DFT results

Compound  Space group  System  Theory  Remark  Result
substitutional vanadium (V_W) in free-standing ML 2H-WS₂ at 4% tensile biaxial strain  -  -  r2SCAN+rVV10  such values missed their lab check  transition level above valence band (0/-1) 0.53 eV; transition level below conduction band (0/-1) 0.49 eV; transition level relative to the vacuum level (0/-1) -5.16 eV
solid Sn(tBu)2(S2CNMe2)Cl  -  molecular crystal, space group P21/c, 4 formula units per primitive cell, an ordered model of a disordered crystal  rev-vdW-DF2  -  mean Sn-Cl bond length 2.552 Å; mean Sn-S bond length 2.643 Å; mean Sn-C bond length 2.234 Å; shortest intermolecular Cl-H contact 2.65 Å; shortest intermolecular C-H contact 2.68 Å; shortest intermolecular H-H contact 2.22 Å
the fourth intermediate in the aqueous cleavage of the Si-N bond of SiF3-N(SiH3)2 (a cluster model of silicon nitride) by water (helped by ethylenediamine)  -  3 further explicit waters, etchant at 1 mol/L, associative path; at this point: adduct  B3LYP-D4/C-PCM  -  Si-N distance (bond to the leaving group) 2.059 Å
transition state of the gas-phase ligand exchange Ni(CH2CHCH2)Cp + AlH3 → NiHCp + AlH2(CH2CHCH2)  -  singlet channel, step 1 out of 2  ωB97X-D3(BJ)  spin-contaminated  Al-C distance (bond that the reaction forms) 2.33 Å; Al-C Mayer bond order (bond that the reaction forms) 0.38
bare W(110)  -  reaction Mo(PhEt)2 → C16H19Mo* + H* (by C-H scission; Mo(PhEt)2 = bis(ethylbenzene)molybdenum) at a full inhibitor layer of 3-hexyne (bound by hexyne → C6H9* + ½ H2; 3.4 per nm²), less one molecule per cell,, 1.48 nm² cell, gas at 10 Pa  transition-state theory on r2SCAN+rVV10  not checked against measurements; with estimated vibrations  Arrhenius activation energy of the reaction from the adsorbed state (250 °C) 0.45 eV; log10 of the prefactor of the reaction from the adsorbed state in s⁻¹ (250 °C) 11.6; log10 of the rate constant of the reaction from the adsorbed state in s⁻¹ (250 °C) 7.3; log10 of the reverse rate constant in s⁻¹ (250 °C) 3.0
amorphous In-Ga-Zn-O (In:Ga:Zn = 1:1:2)  -  Ga atom (neighbours O at 1.81, 1.83 and 1.84 Å; nearest metal Ga at 3.16 Å; 1.81 Å from the defect) with the most spin in its sphere at an O vacancy (charge +1; the missing O was bonded to 1 Ga and 3 Zn; nearest metals Ga at 1.8 Å, Zn at 2.1 Å, Zn at 2.2 Å, Zn at 2.2 Å and In at 2.9 Å)  LAK on r2SCAN geometries  a learned potential made the glass; it may ionize in a larger cell; this form is never the stable one in HSE06  net s spin on the atom (in its PAW sphere) 0.049 electrons; net p spin on the atom (in its PAW sphere) 0.057 electrons; net d spin on the atom (in its PAW sphere) 0.015 electrons
RuAl(110), terrace coverage 1.0 Cl/nm²  -  etch step *AlCl + *Cl → AlCl2(g) (the Al is an adatom, and takes Cl from the terrace), 1.00 nm² surface cell  RPBE//r2SCAN+rVV10  not checked against measurements; its electronic state is in doubt; r2SCAN+rVV10's magnetism here may be an artefact  reaction energy (to the adsorbed products, before desorption) 0.12 eV
metal-insulator-metal structure with Pt(111) electrodes and an amorphous ZrO₂ dielectric  -  Pt atom (bonded to 1 O at 2.10 Å and 9 Pt at 2.72 to 2.88 Å; in the electrode's outer plane) in a stack  r²SCAN  one small model of the interface  Bader charge of Pt (ground state) 0.13 e
non-crystalline Ga-Zn oxide of metal composition Ga:Zn = 1:2  -  O atom (bonded to 3 Zn; 3.13 Å from the defect) at interstitial H (charge -1; as H on metal; nearest metals Ga at 1.6 Å, Zn at 1.8 Å, Zn at 2.8 Å, Ga at 2.9 Å and Ga at 2.9 Å)  HSE06 on r2SCAN geometries  such values missed their lab check; a learned potential made the glass; usually not the lowest form at this charge  quadrupole coupling C_Q of ¹⁷O 2.95 MHz
Mo(C₆H₆)₂ adsorbed on NH-precovered Mo(110) with 4.6 NH per nm²  -  surface cell area 1.75 nm²  rev-vdW-DF2  -  net Bader charge on the adsorbate -0.80 e; work function change on adsorption -0.20 eV; highest harmonic wavenumber of the adsorbate 3091 cm-1
gas-phase ion-pair formation e⁻ + InMe(OH)2 → InMe(OH)⁺ + OH⁻ + e⁻  -  -  PBE0-D3(BJ)//ωB97X-D3(BJ)  not checked against measurements  thermochemical threshold energy at 0 K 8.66 eV
added oxygen atom in amorphous W₃₆Si₁₄N₅₀  -  in one cell, at the most stable site, with nearby atoms Si 1.66, W 2.16, W 2.60, W 2.61 Å away  r²SCAN  a learned potential made the glass  vibrational frequency of O in the fixed host (lowest of three modes) 283 cm⁻¹; vibrational frequency of O in the fixed host (middle of three modes) 454 cm⁻¹; vibrational frequency of O in the fixed host (highest of three modes) 645 cm⁻¹
diamond cubic silicon  -  Bi substitutional, 1E20 defects/cc, defect charge +1, free-carrier scattering off  PBEsol (partly with r2SCAN force constants) + T-matrix and Boltzmann transport  the same calculation in r2SCAN missed its lab check on dopants that give free carriers; from a small supercell, whose images affect the defect strongly  lattice thermal conductivity at 300 K (free paths limited by boundaries to 20 nm) 12.1 W/(m K); lattice thermal conductivity at 300 K (free paths limited by boundaries to 100 nm) 22.5 W/(m K); lattice thermal conductivity at 300 K (free paths limited by boundaries to 1000 nm) 32.1 W/(m K)
bare Rh(111) surface  -  ordered monolayer of the thiol C12H26S (R-SH → RS* + ½ H2, R = dodecyl), 4.02 molecules/nm², 1 per cell  r2SCAN+rVV10 on rev-vdW-DF2 geometries  not checked against measurements  reaction energy per molecule (from the uncoated surface and the gas, negative if favourable) -3.18 eV; work function of the uncoated surface 5.24 eV
Ru (ruthenium metal)  P6₃/mmc, hexagonal  impurity-diffusion jump of one molybdenum atom into a neighboring ruthenium vacancy, hop length 2.64 Å, hop vector (0.33, 0.67, 0.5) in units of the lattice vectors a, b, c  r2SCAN + a wind-force scattering model  this method missed its lab check; its sign is often wrong in transition metals  electron-wind coefficient K, the wind's effective charge times the resistivity (negative if pushed along the electron flow) (current along the jump) 158 μΩ cm; electron-wind coefficient K, the wind's effective charge times the resistivity (negative if pushed along the electron flow) (current along c) 159 μΩ cm; electron-wind coefficient K, the wind's effective charge times the resistivity (negative if pushed along the electron flow) (current across c) 155 μΩ cm
Pca2_1 HfO₂ (101) slab in vacuum (8 cation layers)  -  polar axis ∥ c, double-sided H₂O adsorption at 3 per 36 Å² per face  r2SCAN on r2SCAN+rVV10 geometries  the same calculation in r2SCAN+rVV10 missed its lab check; includes the effect of the field from its faces' net charge; it may have no barrier to the lower form; only metastable  energy change from the bare film (per H2O taken up, negative if favorable) -1.473 eV
gas-phase dissociative electron attachment e⁻ + SnMeBr2 → SnBr2 + CH3⁻  -  -  r2SCAN-D4//ωB97X-D3(BJ)  not checked against measurements  thermochemical threshold energy at 0 K 1.08 eV
gaseous AlMe2(iBu)  -  name: isobutyldimethylaluminium  r2SCAN-D4//ωB97X-D3(BJ)  not checked against measurements; the ion is at best metastable  adiabatic electron affinity 0.12 eV; anion vertical detachment energy 0.81 eV
barium-doped HfO₂, monoclinic P21/c polymorph, 3.12% cation-site substitution, 1.56% of O sites vacant as compensation  -  Hf₃₁BaO₆₃ SQS supercell, one configuration, matched to the polar phase's (001) plane at -3% biaxial strain, own lowest-energy orientation  PBEsol  not checked against measurements  shortest edge of the pseudocubic cell 4.870 Å; middle edge of the pseudocubic cell 5.091 Å; longest edge of the pseudocubic cell 5.396 Å
gas-phase reaction CH2F2 → CHF + HF  -  -  r2SCAN-D4//PBE0-D3(BJ)  not checked against measurements  reaction enthalpy at 298 K 341.5 kJ/mol
(101) surface of α-cristobalite SiO₂ with a single-silanol density of 4.9 nm⁻²  -  etch step (*O)3SiH + HF(g) + H2O(g) → (*O)3SiF + H2(g) + H2O(g) (HF replacing H, with H2O as the proton's relay), 1.63 nm² surface cell  r2SCAN+rVV10  charges from the smooth valence density  Bader charge of the reacting Si atom at the transition state 3.17 e; Bader charge of the reacting F atom at the transition state -0.86 e; Bader charge of the reacting O atom at the transition state -1.29 e
the aqueous conversion of [Sr(OH)2(H2O)6] (distorted square antiprismatic, singlet) to [Sr(OH)2(H2O)5] (capped trigonal prismatic, singlet)  -  balanced by liquid water  PBE0-D3(BJ)/SMD//B3LYP-D4 with no outer waters  not checked against measurements  standard Gibbs energy change at 25 °C -3.1 kJ/mol
amorphous SiOCN (hydrogen content 11 at.%, cell composition Si₄₀O₄₀N₁₈C₁₀H₁₄)  -  one Kr atom  transition-state theory on r2SCAN+rVV10  not checked against measurements; the glass is a bond-switching model; may hold only below about 10^4 Pa; uncertain by an order of magnitude or more; a real film may be far more permeable  log10 of the permeability in mol/(m s Pa) (dilute gas, 25 °C, median over 5 cells) -40.5
Al3Sc  Pm-3m  free-standing 0.71 nm thick (111) film, 3 atomic layers, with 3.5 H atoms/nm² adsorbed in an ordered layer on the top face  r²SCAN  not checked against measurements  adsorption energy per H atom (against ½ H2, negative if bound, without zero-point energy) -0.44 eV